Computed values

Crystal; Case; Functional; Remark; Arrhenius activation energy of the reaction from the adsorbed state at 250 °C [eV]; log10 of the frequency factor for reaction of the adsorbed molecule in s⁻¹ at 250 °C; log10 of the rate constant from the adsorbed state in s⁻¹ at 250 °C; log10 of the rate constant of the reverse reaction in s⁻¹ at 250 °C; log10 of the reactive uptake coefficient at 250 °C
SiOCH model surface of methylated a-SiO2 (2.8 Si-CH3/nm², 1.4 OH/nm²); reaction Mo(cht)(CO)3 → Mo(cht)(CO)2* + CO (Mo(cht)(CO)3 = tricarbonyl(cycloheptatriene)molybdenum), supercell area 1.45 nm², p_gas = 10 Pa; transition-state theory on r2SCAN+rVV10; "this method missed its lab check on sticking probabilities; one patch of a glass that a learned potential made; the slab may have a lower form; with estimated vibrations"; 1.72; 13.2; -3.3; 11.6; -15.0